First-principles data

Q: What does DFT-r2SCAN give for Ba3Te2Se (P-3m1)?
A: The Frohlich mass (hole) is 0.62 m_e and the Frohlich mass (electron) is 0.43 m_e.

Q: What does DFT-r2SCAN give for ordered W0.75Mo0.25S2 (P-6m2)?
A: The Frohlich mass (hole) is 0.74 m_e and the Frohlich mass (electron) is 0.99 m_e.

Q: What does DFT-r2SCAN give for NaSmTe2 (R-3m)?
A: The Frohlich mass (hole) is 0.52 m_e and the Frohlich mass (electron) is 0.49 m_e.

Q: What does DFT-r2SCAN give for ScAlCO (P63mc)?
A: The Frohlich mass (hole) is 0.92 m_e and the Frohlich mass (electron) is 0.81 m_e.

Task: estimate the DFT-r2SCAN result for Ag2CdSiS4 (I-42m).
Answer: Frohlich mass (hole) 1.4 m_e and Frohlich mass (electron) 0.22 m_e

Task: estimate the DFT-r2SCAN result for Ag2Al2Te3Se (C2).
Answer: Frohlich mass (hole) 0.45 m_e and Frohlich mass (electron) 0.15 m_e

Task: estimate the DFT-r2SCAN result for GeSi3 (P-4m2).
Answer: Frohlich mass (hole) 0.31 m_e and Frohlich mass (electron) 0.33 m_e

Q: What does DFT-r2SCAN give for ordered Cd0.25Zn0.75Se (Amm2)?
A: The Frohlich mass (hole) is 0.54 m_e and the Frohlich mass (electron) is 0.12 m_e.

Task: estimate the DFT-r2SCAN result for Hf3ZrO8 (I-42m).
Answer: Frohlich mass (hole) 1.7 m_e and Frohlich mass (electron) 1.0 m_e

Task: estimate the DFT-r2SCAN result for Ruddlesden-Popper strontium orthotitanate.
Answer: Frohlich mass (hole) 1.8 m_e and Frohlich mass (electron) 0.94 m_e

Task: estimate the DFT-r2SCAN result for olivine-type calcium orthogermanate.
Answer: Frohlich mass (hole) 5.4 m_e and Frohlich mass (electron) 0.47 m_e

Task: estimate the DFT-r2SCAN result for monocalcium aluminate (P2_1/m).
Answer: Frohlich mass (hole) 1.8 m_e and Frohlich mass (electron) 1.6 m_e

Q: What does DFT-r2SCAN give for IrSiS (P2_1/c)?
A: The Frohlich mass (hole) is 0.47 m_e and the Frohlich mass (electron) is 1.5 m_e.

Q: What does DFT-r2SCAN give for tarbuttite (zinc hydroxyphosphate)?
A: The Frohlich mass (hole) is 3.9 m_e and the Frohlich mass (electron) is 0.43 m_e.

Q: What does DFT-r2SCAN give for InSbS3 (Pnma)?
A: The Frohlich mass (hole) is 1.1 m_e and the Frohlich mass (electron) is 0.61 m_e.

Task: estimate the DFT-r2SCAN result for zirconium oxide phosphate (Cmce).
Answer: Frohlich mass (hole) 4.3 m_e and Frohlich mass (electron) 2.7 m_e

Task: estimate the DFT-r2SCAN result for ordered Hg0.25Cd0.75Se (P-43m).
Answer: Frohlich mass (hole) 0.60 m_e and Frohlich mass (electron) 0.059 m_e

Q: What does DFT-r2SCAN give for BiInSe3 (R3m)?
A: The Frohlich mass (hole) is 0.77 m_e and the Frohlich mass (electron) is 0.19 m_e.

Q: What does DFT-r2SCAN give for orthorhombic strontium zirconate (Pnma)?
A: The Frohlich mass (hole) is 6.9 m_e and the Frohlich mass (electron) is 0.80 m_e.

Task: estimate the DFT-r2SCAN result for delafossite CuScO2 (R-3m).
Answer: Frohlich mass (hole) 2.5 m_e and Frohlich mass (electron) 0.83 m_e

Task: estimate the DFT-r2SCAN result for magnesium silicide (Fm-3m).
Answer: Frohlich mass (hole) 0.52 m_e and Frohlich mass (electron) 0.28 m_e

Task: estimate the DFT-r2SCAN result for CuBeGaSe3 (Cm).
Answer: Frohlich mass (hole) 1.4 m_e and Frohlich mass (electron) 0.16 m_e

Task: estimate the DFT-r2SCAN result for Tl2SiSe3 (P-1).
Answer: Frohlich mass (hole) 0.81 m_e and Frohlich mass (electron) 0.48 m_e

Task: estimate the DFT-r2SCAN result for SrZnAsO (P-3m1).
Answer: Frohlich mass (hole) 0.61 m_e and Frohlich mass (electron) 0.20 m_e

Task: estimate the DFT-r2SCAN result for ordered Ga0.875Al0.125Sb (F-43m).
Answer: Frohlich mass (hole) 0.28 m_e and Frohlich mass (electron) 0.036 m_e

Q: What does DFT-r2SCAN give for Ga2TeS2 (I4_1md)?
A: The Frohlich mass (hole) is 2.2 m_e and the Frohlich mass (electron) is 0.41 m_e.

Q: What does DFT-r2SCAN give for ordered Ga0.25Al0.75As (P-43m)?
A: The Frohlich mass (hole) is 0.55 m_e and the Frohlich mass (electron) is 0.16 m_e.

Q: What does DFT-r2SCAN give for ordered Ga0.75Al0.25N (Cm)?
A: The Frohlich mass (hole) is 2.0 m_e and the Frohlich mass (electron) is 0.22 m_e.

Q: What does DFT-r2SCAN give for rock-salt CaS (Fm-3m)?
A: The Frohlich mass (hole) is 0.73 m_e and the Frohlich mass (electron) is 0.47 m_e.

Task: estimate the DFT-r2SCAN result for ordered Hf0.75Ti0.25O2 (P-1).
Answer: Frohlich mass (hole) 3.3 m_e and Frohlich mass (electron) 10 m_e

Q: What does DFT-r2SCAN give for RaGaSiH (P3m1)?
A: The Frohlich mass (hole) is 0.81 m_e and the Frohlich mass (electron) is 0.51 m_e.

Task: estimate the DFT-r2SCAN result for Nb2Se9 (P-1).
Answer: Frohlich mass (hole) 3.0 m_e and Frohlich mass (electron) 1.5 m_e